DFT results

| formula | system | method | remark | minimum segregation energy over all sites, relative to a substitutional site in bulk RuAl (negative if bound) [eV] |
|---|---|---|---|---|
| Cu substituting for Ru at the Σ7 (321)[-111] symmetric tilt grain boundary in CsCl-type RuAl | solute concentration at the boundary of 1 atom/1.00 nm² | r²SCAN | not checked against measurements | -0.57 |